We ran DFT-r2SCAN on rhombohedral SrCr₆S₈ [R-3, rhombohedral] and found that its average Sr Bader charge is 1.61 e, its average Cr Bader charge is 1.19 e and its average S Bader charge is -1.09 e.
When triclinic C₁₂H₈CoN₈ [P-1, triclinic] is calculated with r2SCAN+rVV10, the convex hull distance ΔE_hull is 274 meV per atom, the cohesive energy of the solid is 5.21 eV/atom and the crystal density is 1.83 g/cm³.
When AgTeCl [C2/m] is calculated with r2SCAN+rVV10, the imaginary part of the dielectric constant due to interband transitions at 0.5 eV is 23, the imaginary part of the dielectric constant due to interband transitions at 0.75 eV is 7.1, the imaginary part of the dielectric constant due to interband transitions at 1 eV is 2.2, the imaginary part of the dielectric constant due to interband transitions at 1.25 eV is 1.4, the imaginary part of the dielectric constant due to interband transitions at 1.5 eV is 1.9 and the imaginary part of the dielectric constant due to interband transitions at 2 eV is 3.5.
When tetragonal BaBe₂AsP [I4mm, tetragonal] is calculated with DFT-r2SCAN, the electron effective mass in the ab plane is 0.35 m_0 and the effective electron mass in the c direction is 3.1 m_0.
We ran DFT-r2SCAN on SrYSn6 [P4/mmm] and found that its L* is 91, its a* (CIELAB colour) is 0.00, its CIE b* is 4 and its chroma in the CIE L*a*b* colour space is 4.
When rhombohedral LiBiGe₃Te₅ [R3m, rhombohedral] is calculated with DFT-r2SCAN, the r2SCAN band gap before spin-orbit correction is 0.93 eV.
When tetragonal K₂AgNiBr₆ [I4/m, tetragonal] is calculated with r2SCAN+U+rVV10, the Ag magnetic moment is -0.22 Bohr magnetons and the Ni magnetic moment is 1.51 Bohr magnetons.
When monoclinic C₁₄H₁₅NO₂S₂ [P2₁, monoclinic] is calculated with r2SCAN+rVV10, the C 2p electron count per atom (filled states) is 3.0, the band center ε_2p − E_VBM of occupied C states is -4.62 eV, the H 1s electron count per atom (filled states) is 0.7, the band center ε_1s − E_VBM of occupied H states is -5.57 eV, the O 2p electron count per atom (filled states) is 4.8 and the band center ε_2p − E_VBM of occupied O states is -3.26 eV.
When Ba2Pd6GaSi [C2/m] is calculated with DFT-r2SCAN, the nearest-neighbour Pd–Si distance is 2.39 Å, the nearest-neighbour Pd–Ga distance is 2.54 Å and the nearest-neighbour Ba–Pd distance is 3.19 Å.
When monoclinic Sr₃Ni₄Ga₂ [C2/m, monoclinic] is calculated with DFT-r2SCAN, the G is 23.7 GPa, the tensile modulus is 61.3 GPa, the Poisson's ratio (μ) is 0.29, the crystal density is 5.63 g/cm³, the K is 47.2 GPa and the universal anisotropy factor AU is 1.3.
We ran r2SCAN+rVV10 on monoclinic KLiNbBr₆ [C2/c, monoclinic] and found that its electron effective mass mn* (density of states) is 6.9 m_0, its 300 K effective density of conduction-band states NC is 4.6e+20 cm^-3, its gap to the next-higher conduction band in the same spin channel is 0.00 eV, its energy offset to the CBM of the other spin channel is 0.47 eV, its effective mass of holes is 5.2 m_0 and its mdh* is 4.6 m_0.
We ran r2SCAN+rVV10 on C10H17Cl3CuN4O [P-1] and found that its N 2p electron count per atom (filled states) is 3.3, its band center ε_2p − E_VBM of occupied N states is -6.04 eV, its H 1s electron count per atom (filled states) is 0.6, its band center ε_1s − E_VBM of occupied H states is -5.60 eV, its Cu 3d electron count per atom (filled states) is 9.3 and its band center ε_3d − E_VBM of occupied Cu states is -2.03 eV.